Simulation summary

amorphous (SiO₂)₀.₆₈₄(Al₂O₃)₀.₁₉₇(Y₂O₃)₀.₁₁₈ | HSE (remark: a learned potential made the glass) | theoretical gap with tail states 5.77 eV
amorphous (SiO₂)₀.₈₈₃(Sc₂O₃)₀.₁₁₇ | r²SCAN (remark: a learned potential made the glass) | theoretical gap with tail states 4.31 eV
amorphous (SiO₂)₀.₈₉(MgO)₀.₁₁ | HSE (remark: a learned potential made the glass) | theoretical gap with tail states 5.89 eV
amorphous Si82Al18 oxynitride with 38% N | HSE (remark: a learned potential made the glass) | theoretical gap with tail states 4.81 eV
amorphous Si₀.₄₂Sr₀.₂₉Y₀.₂₉O₀.₉₁₇N₀.₄₃₂ | HSE (remark: a learned potential made the glass) | theoretical gap with tail states 3.89 eV
amorphous (SiO₂)₀.₈₂₄(Ta₂O₅)₀.₁₇₆ | HSE (remark: a learned potential made the glass) | theoretical gap with tail states 5.30 eV
Al2O3-La2O3-SiO2 glass (30.6 mol% Al2O3 and 30.6 mol% La2O3, balance SiO2) | HSE (remark: a learned potential made the glass) | theoretical gap with tail states 5.43 eV
amorphous Si78Mg22 oxide | HSE (remark: a learned potential made the glass) | theoretical gap with tail states 5.57 eV
amorphous (SiO₂)₀.₉₆₉(Al₂O₃)₀.₀₃₁ | HSE (remark: a learned potential made the glass) | theoretical gap with tail states 6.25 eV
amorphous (Al₂O₃)₀.₃₅₇(SiO₂)₀.₅₇₁(La₂O₃)₀.₀₇₁ | HSE (remark: a learned potential made the glass) | theoretical gap with tail states 5.70 eV
amorphous (SiO₂)₀.₅₅₄(MgO)₀.₃₅₉(Y₂O₃)₀.₀₈₇ | HSE (remark: a learned potential made the glass) | theoretical gap with tail states 5.60 eV
amorphous Si61La23Al16 oxide | HSE (remark: a learned potential made the glass) | theoretical gap with tail states 5.68 eV
amorphous Si₀.₆Al₀.₄O₀.₉N₀.₆ | HSE (remark: a learned potential made the glass) | theoretical gap with tail states 4.61 eV
amorphous (Ta₂O₅)₀.₃₆(Al₂O₃)₀.₃₅(La₂O₃)₀.₂₉ | HSE (remark: a learned potential made the glass) | theoretical gap with tail states 5.26 eV
amorphous (SiO₂)₀.₆₆(MgO)₀.₂₇₇(La₂O₃)₀.₀₆₄ | HSE (remark: a learned potential made the glass) | theoretical gap with tail states 5.71 eV
amorphous Mg50Si50 oxynitride with 28% N | HSE (remark: a learned potential made the glass) | theoretical gap with tail states 4.25 eV